Task: estimate the DFT-HSE06 result for Zr3Si5 in P-62m.
Answer: N(E) within ~0.2 eV of E_F 0.455 states/eV per atom

Q: What does DFT-r2SCAN give for AlCuMg₂Te₄ in I4̄2m, #121?
A: The hole effective mass m_h* harmonically averaged over directions is 0.565 m₀ and the frequency of the highest optical mode at Γ in the computed cell is 303.1 cm-1.

Q: What does SevenNet-0 (machine-learned potential) give for Fe₆GeZn in P4/mmm, #123 ((001) plane strained biaxially by +1.6%, remaining dimensions unchanged)?
A: The frequency of the lowest Γ-point optical mode (negative values denote imaginary frequencies) is 52.50 cm-1.

Q: What does DFT-PBEsol give for w-boron nitride (uniaxial [112̄0] strain of +2.4%, laterally clamped)?
A: The E_strained − E_unstrained is 9.482 meV/atom and the σ_uniaxial (tensile > 0) is 21.13 GPa.

Task: estimate the DFT-HSE06 result for O₄Sr₃V in P2/c, #13.
Answer: cell volume per atom 15 Å³/atom

Q: What does DFT-PBEsol give for germanium diselenide (GeSe₂) in I4̄2d, #122 (biaxially strained by +1.5% in the (110) plane)?
A: The E_strained − E_unstrained is 1.340 meV/atom and the mean in-plane normal stress in the tension-positive convention is 0.535 GPa.

Q: What does DFT-HSE06 give for SSeZn₂ in P4̄m2, #115 (at 4.5 GPa)?
A: The relative volume variation is -5.649 %.

Q: What does DFT-r2SCAN give for AgF₃Mg in R3̄, #148?
A: The heat of formation is -2.7 eV/atom.

Task: estimate the MACE-MPA-0 (machine-learned potential) result for CdCu₂GeSe₃Te in Cm, #8 (+0.5% uniaxial deformation along [010]) (remark: without LO-TO splitting).
Answer: ω_max(Γ) 224 cm-1

Q: What does DFT-r2SCAN give for chalcopyrite zinc germanium nitride (biaxially strained by -1% in the (001) plane)?
A: The E_strained − E_unstrained is 1.852 meV/atom and the mean in-plane normal stress in the tension-positive convention is -2.495 GPa.

Q: What does DFT-HSE06 give for MgSe₂Te₂Zn₃ in P3m1, #156 (at 4 GPa)?
A: The a is 4.119 angstrom, the c lattice constant is 13.74 angstrom, the mass per unit volume is 5.209 g cm⁻³, the mean nearest-neighbour distance is 2.500 angstrom, the d_min(Mg–first shell) is 2.652 angstrom and the maximum first-shell Mg–neighbour separation r_max is 2.716 angstrom.

Q: What does DFT-PBEsol give for BiCl₆CsCu₂ in R3̄, #148 (-1% uniaxial deformation along [0001])?
A: The frequency of the lowest Γ-point optical mode (negative values denote imaginary frequencies) is 23.19 cm-1, the orientationally averaged electronic relative permittivity ε_r,∞ is 3.662, the directionally averaged long-wavelength refractive index is 1.914 and the extraordinary minus ordinary refractive index is -0.370.